DFT results

Q: What does DFT (PBEsol) give for Hf$_{4}$NbN$_{4}$ (#87)?
A: The B$_{0}$ is 256 GPa.

Q: What does MACE-MPA-0 (machine-learned potential) give for Sc2Rh4Zn2B (I4/mmm)?
A: The B$_{0}$ is 151 GPa.

Task: estimate the DFT (PBEsol) result for Cd3HgSeTe3 (Cm).
Answer: B$_{0}$ 43 GPa

Task: estimate the SevenNet-0 (machine-learned potential) result for Co$_{4}$Ni$_{4}$CuRu$_{5}$ (#6).
Answer: B$_{0}$ 209 GPa